Calculated properties

| formula | space group | case | functional | result | experiment |
|---|---|---|---|---|---|
| Mn | Fm-3m | - | r²SCAN | density of electronic states g(E) within roughly 0.2 eV on either side of the Fermi level 1.321 states/eV per atom; average band velocity magnitude at EF 4.311 10⁵ m/s; isotropic shear modulus μ (Hill approximation) 138.3 GPa; Young's modulus (Voigt–Reuss–Hill average) 361.1 GPa; elastic stiffness constant C11 424.1 GPa; elastic stiffness constant C12 251.9 GPa | Mn (I-43m): shear modulus 79.43 GPa; Mn (α, I-43m): Young's modulus 198 GPa (298 K) |
| NiCu | P-3m1, No. 164 | constrained to the NiPt lattice | PBE | density of electronic states g(E) within roughly 0.2 eV on either side of the Fermi level 1.286 states/eV per atom; average band velocity magnitude at EF 2.359 10⁵ m/s; DOS spin polarization near EF -68.70 %; maximum site-projected spin moment 0.607 μ_B | - |